DFT results

AM05+U predicts that tetragonal NdBi2O4I (P4/mmm) has a largest local magnetic moment (spin contribution) of 2.867 Bohr magnetons.
SOGGA predicts that the (010) surface of MnZnF4 (P21/c) (4.8 Å film) (remark: not the ground state) has a largest local magnetic moment (spin contribution) of 4.530 Bohr magnetons.